Calculated properties

compound; space group; functional; remark; formation energy referenced to the I41/amd phases of LuPO4 and LuAsO4 [meV/atom]
AsLu2O8P; #119; HSE; doubtful: it includes the strain energy of another functional's geometry; 5.746